Calculated properties

Within r2SCAN meta-GGA, La₂YLuO₆ (P2₁/c) is found to have an energy of formation of -3.78 eV/atom.

Within DFT (PBEsol), Cu₄Si₂S₄TeSe (Cm) is found to have a hole mass (harmonic mean over directions) of 0.300 m_e, a shear modulus (Hill average) of 34.92 GPa, a Young's modulus (Hill average) of 91.77 GPa, a highest zone-centre vibration of the computed cell of 530.4 cm⁻¹, an energy of mixing from Cu2SiS2Se and Cu2SiS2Te in the Imm2 structure of 3.117 meV/atom and a Poisson's ratio (Hill average) of 0.314.

BaSrTi₂N₄ (I4̄) was studied in PET-OMat-S (machine-learned potential), where its volume equals 16.8 Å³/atom.

Within optB88-vdW, Mg₂PdAl (P6₃/mmc) (remark: doubtful: it includes the strain energy of another functional's geometry) is found to have an energy of formation of -0.53 eV/atom.